CSi5 [C2/m] / DFT-PBEsol / mean separation ⟨d⟩ between carbon and its 4 closest neighbors 1.939 Å
Si5GeC2Sn2 [Imm2] / DFT-PBEsol / mean separation ⟨d⟩ between carbon and its 4 closest neighbors 2.094 Å
SnGeCSi5 [Amm2] / DFT-PBEsol / mean separation ⟨d⟩ between carbon and its 4 closest neighbors 2.003 Å
SnC2Si9 [Cm] / DFT-r2SCAN / mean separation ⟨d⟩ between carbon and its 4 closest neighbors 1.882 Å
orthorhombic SnSi₄Ge₃C₂ [No. 44] / DFT-PBE / mean separation ⟨d⟩ between carbon and its 4 closest neighbors 2.056 Å